low-density a-InGaZnO4 (4.75 g/cm³) with interstitial H, S6 (168-atom structural model) | HISS (remark: a learned potential made the glass; the activation energy is too high, to judge by measurements) | migration energy for long-range transport measured from the global-minimum site, charge state +1 1.64 eV